DFT results

## BaZrO3 (perovskite, 8 f.u.) with Zr-for-Ba substitution (×1) and Ba vacancy (×1), lowest arrangement found, stress-free, space group Pmm2, pseudocubic axes a ≤ b ≤ c
DFT-PBEsol results
remark: not checked against measurements; includes local shifts around the defects
site-averaged Zr polar displacement δa: 0.000 Å
b component of the average Zr polar displacement: 0.000 Å
mean Zr polar displacement ⟨uc⟩: 0.182 Å

## 8-formula-unit perovskite BaZrO3 cell containing 2 In in place of Zr and 1 vacant O site, lowest arrangement found, stress-free, space group Pmm2, pseudocubic axes a ≤ b ≤ c
DFT-PBEsol results
remark: not checked against measurements; includes local shifts around the defects
site-averaged Zr polar displacement δa: 0.022 Å
b component of the average Zr polar displacement: 0.000 Å
mean Zr polar displacement ⟨uc⟩: 0.000 Å

## 8-formula-unit perovskite SrZrO3 cell containing 2 Y in place of Zr and 1 vacant O site, lowest arrangement found, stress-free, space group Pm, pseudocubic axes a ≤ b ≤ c
DFT-PBEsol results
remark: not checked against measurements; includes local shifts around the defects
site-averaged Zr polar displacement δa: 0.000 Å
b component of the average Zr polar displacement: 0.025 Å
mean Zr polar displacement ⟨uc⟩: 0.030 Å